Compound  Symmetry  Functional  Density [g/cm³]  Mean distance to the nearest neighbour [Å]  Lattice constant a [Å]  Lattice constant c [Å]  Mean distance from the Zr site to its 6 nearest neighbours [Å]
rhombohedral Zr₅C₂N₃  R3̄m, rhombohedral  DFT-PBE  6.928  2.308  3.284  40.19  2.322